BSG oxide with a 4:15 B-to-Si atomic ratio (simulation cell Si₃₀B₈O₇₂), one H2O molecule, at the transition state in the bottleneck of one simulation cell, centered 2.09 Å from the nearest atom of the unperturbed glass, shortest contact H···O 1.78 Å by r2SCAN+rVV10 (remark: the glass is a bond-switching model; what the saddle joins is unconfirmed; the barrier is only a lower bound for its path; a lower path may be missing) => harmonic wavenumber ν̃ of the highest-frequency guest mode in a rigid glass matrix 3660 cm-1, guest harm. vib. freq. (2nd highest, glass fixed) 3470 cm-1, 3rd largest harmonic wavenumber of the guest species with the host immobilized 1610 cm-1, 4th highest harmonic normal-mode frequency of the gas species with the glass network fixed 850 cm-1, 5th highest harmonic normal-mode frequency of the gas species with the glass network fixed 690 cm-1, 6th highest harmonic normal-mode frequency of the gas species with the glass network fixed 500 cm-1
SiHCl₃(ads) → SiCl₃(ads) + H(ads) on Si-terminated Mo₃Si(110), PF₃-precovered at 3.7 nm⁻², surface cell area 1.35 nm² by optB88-vdW//rev-vdW-DF2 (remark: the same calculation in rev-vdW-DF2 missed its lab check on clean surfaces' barriers; any barrier to entering the layer is left out) => apparent activation barrier, referenced to the gas-phase reactant -0.23 eV